{"compound": "VZr2Se6", "system": "Zr_V^{×} center in a sheet, 36-atom cell, μ_i = μ_i(pure element)", "method": "MACE-MPA-0 (machine-learned potential)", "energy of formation [eV]": -2.17}
{"compound": "AlGa2Mg3", "space_group": "No. 72", "method": "hybrid DFT (HSE06)", "density of states within about 0.4 eV of the Fermi energy [states/eV per atom]": 0.270}
{"compound": "Sc4AgCu2Ga", "space_group": "R-3m", "system": "(10-10) surface, 4.0 Å film", "method": "r²SCAN+D3(BJ)", "density of states within about 0.2 eV of the Fermi energy [states/eV per atom]": 1.075}
{"compound": "BiNa2Rb", "space_group": "No. 225", "system": "(110) surface, 11.3 Å slab", "method": "HISS", "ionization potential (IP) [eV]": 2.91}
{"compound": "AlIn2MgSr", "space_group": "No. 119", "system": "Cd_Mg center, 1/5 substitution", "method": "TM", "density of states within about 0.4 eV of the Fermi energy [states/eV per atom]": 0.281}
{"compound": "BiSc2O2", "space_group": "No. 139", "system": "(101) surface, 3.5 Å slab", "method": "DFT-PBEsol", "surface energy σ [J/m^2]": 0.84}
{"compound": "GaLa3O", "space_group": "No. 123", "system": "H_i^{×} center, 25-atom cell, μ_i = μ_i(pure element)", "method": "r²SCAN+SOC", "remark": "doubtful: it includes the strain energy of another functional's geometry", "energy of formation [eV]": -0.61}
{"compound": "Ge11Si", "space_group": "P1", "system": "neutral Ge vacancy (site 2 of 6), 36-atom cell", "method": "DFT (LDA)", "cell spin magnetic moment [μB]": 0.083, "maximum site-projected spin moment [μB]": 0.018}
{"compound": "PdNb", "space_group": "No. 123", "system": "(101) surface, 13.8 Å slab", "method": "DFT-PBEsol", "calculated VBM–CBM gap [eV]": 0.00}
{"compound": "orthorhombic perovskite potassium niobate", "system": "Zr_Nb center, 1/8 substitution", "method": "WC", "remark": "doubtful: it includes the strain energy of another functional's geometry", "ΔE_sub [eV]": 0.18}
{"compound": "GaY8Se4S3", "space_group": "No. 166", "system": "I_Se center (site 2 of 2), 1/8 substitution", "method": "DFT (r2SCAN)", "density of states within about 0.4 eV of the Fermi energy [states/eV per atom]": 0.351}
{"compound": "Zn3Cu2AuHf3", "space_group": "No. 189", "method": "DFT (r2SCAN)", "lattice constant a [angstrom]": 6.941, "lattice parameter c [angstrom]": 3.533, "density [g/cm³]": 11.89, "average nearest-neighbor distance [angstrom]": 2.613, "shortest interatomic contact [angstrom]": 2.533}
{"compound": "2H-niobium disulfide", "system": "C_S center, 1/16 substitution", "method": "rev-vdW-DF2", "density of states within about 0.4 eV of the Fermi energy [states/eV per atom]": 0.547}
{"compound": "Al3CuNiPdHf3", "space_group": "No. 174", "method": "DFT (r2SCAN)", "density [g/cm³]": 9.583, "average nearest-neighbor distance [angstrom]": 2.583, "lattice constant a [angstrom]": 6.589, "lattice parameter c [angstrom]": 3.895, "average distance from Hf to its 11 nearest neighbors [angstrom]": 2.917}
{"compound": "CaScCu2Ge2", "space_group": "P-3m1", "system": "(11-20) surface, 6.3 Å film", "method": "DFT (r2SCAN)", "average nearest-neighbor distance [angstrom]": 2.564, "extent of the slab's atomic coordinates along the surface normal [angstrom]": 4.597, "shortest interatomic contact [angstrom]": 2.413}
{"compound": "TiLu2MgO6", "space_group": "No. 148", "system": "(11-20) surface, 10.9 Å slab", "method": "HISS", "calculated VBM–CBM gap [eV]": 5.79}
{"compound": "ZrSn4S7Se3", "space_group": "P3m1", "system": "As substituting for Se (site 1 of 3), 1 in 9", "method": "r²SCAN+D3(BJ)", "lattice constant a [angstrom]": 3.697, "lattice parameter c [angstrom]": 30.18, "mean distance between the dopant and its 3 nearest neighbours [angstrom]": 2.707, "ΔV_atom/V_atom [%]": -0.062}
{"compound": "Al3AgP2Te2", "space_group": "No. 115", "method": "hybrid DFT (HSE06)", "calculated VBM–CBM gap [eV]": 1.24}
{"compound": "Pd2CoFeAsP", "space_group": "No. 24", "method": "DFT-PBEsol", "B_0 [GPa]": 195}
{"compound": "RhSbS3", "space_group": "No. 11", "method": "PET-MAD-S 1.6+D3(BJ) (machine-learned potential)", "remark": "without LO-TO splitting", "highest Γ-point phonon frequency [cm-1]": 333}
{"compound": "Ga2LaGe2", "space_group": "No. 164", "system": "(11-20) surface, 6.6 Å slab", "method": "DFT (r2SCAN)", "surface energy σ [J/m^2]": 0.77}
{"compound": "Cu2In2S3Te", "space_group": "C2", "system": "Cd substituting for Cu, 1 in 8", "method": "DFT (LDA)", "remark": "doubtful: it includes the strain energy of another functional's geometry", "ΔE_sub [eV]": 0.32}
{"compound": "AlGaInAs3", "space_group": "No. 156", "system": "(11-20) surface, 10.3 Å slab", "method": "DFT-PBEsol", "calculated smallest valence-to-conduction band gap at the same k-point [eV]": 1.078}
{"compound": "Sn3Sc8GeN2", "space_group": "No. 38", "method": "PET-MAD-S 1.6 (machine-learned potential)", "B_0 [GPa]": 84}